First-principles data

1. Cu$_{2}$MnAsO$_{6}$ [P1, No. 1]: r2SCAN+U magnetisation 0.46 T
2. CoNi$_{5}$Ir$_{2}$ [Pbam, No. 55]: r2SCAN meta-GGA magnetisation 0.98 T, spin polarisation at Fermi level -44 %
3. Li$_{4}$Pu$_{3}$SbS$_{8}$ [R-3m, No. 166]: r2SCAN meta-GGA magnetisation 0.51 T
4. La$_{2}$Ni$_{3}$RuAs$_{4}$ [P-4m2, No. 115]: r2SCAN meta-GGA magnetisation 0.045 T, spin polarisation at Fermi level 26 %
5. Ni$_{2}$Rh$_{3}$Cu [C2/c, No. 15]: r2SCAN meta-GGA magnetisation 0.62 T, spin polarisation at Fermi level -35 %
6. Cu$_{2}$NiV$_{3}$(PO$_{4}$)$_{6}$ [P1, No. 1]: r2SCAN+U magnetisation 0.082 T
7. Gd$_{3}$SiI$_{3}$ [I4$_{1}$32, No. 214]: r2SCAN+rVV10 magnetisation 0.011 T, spin polarisation at Fermi level 17 %
8. Eu2RhPdGa4 [Amm2]: r2SCAN meta-GGA magnetisation 1.02 T, spin polarisation at Fermi level 47 %
9. CeCuS$_{2}$ [P2$_{1}$/c, No. 14]: r2SCAN meta-GGA magnetisation 0.14 T
10. KOsSbO$_{6}$ [Imma, No. 74]: r2SCAN meta-GGA magnetisation 0.18 T, spin polarisation at Fermi level 100 %
11. Sc$_{5}$O [C2/c, No. 15]: r2SCAN meta-GGA magnetisation 0.076 T, spin polarisation at Fermi level 4 %
12. Ti$_{3}$SBr$_{4}$Cl$_{3}$ [P3, No. 143]: r2SCAN+U+rVV10 magnetisation 0.13 T